Computed values

Calculations on MnPSe3 (R-3) with r2SCAN+rVV10 shifted to the HSE06 gap yield a refractive index at long wavelengths of 2.71, an electronic permittivity of 7.33, a refractive index at 589 nm of 2.97, a birefringence at long wavelengths of 0.423, a birefringence at 589 nm of 0.561 and an onset of direct absorption at 1 per μm of 2.46 eV.
With r2SCAN shifted to the HSE06 gap+SOC, we obtain for Cs2PtC2 (P-3m1) a refractive index at long wavelengths of 2.47, an electronic permittivity of 6.11, a refractive index at 589 nm of 3.54, a birefringence at long wavelengths of 1.271, a birefringence at 589 nm of 3.231 and an onset of direct absorption at 1 per μm of 1.68 eV.
Calculations on C15H16N4O4 (C222_1) with r2SCAN+rVV10 shifted to the HSE06 gap yield a refractive index at long wavelengths of 1.90, an electronic permittivity of 3.61, a refractive index at 589 nm of 2.03, a birefringence at long wavelengths of 0.109, a birefringence at 589 nm of 0.218 and a Abbe number of 7.3.
With r2SCAN+U shifted to the HSE06 gap, we obtain for CoB4O7 (Cmcm) a refractive index at long wavelengths of 1.75, an electronic permittivity of 3.05, a refractive index at 589 nm of 1.76, a birefringence at long wavelengths of 0.024, a birefringence at 589 nm of 0.026 and a Abbe number of 82.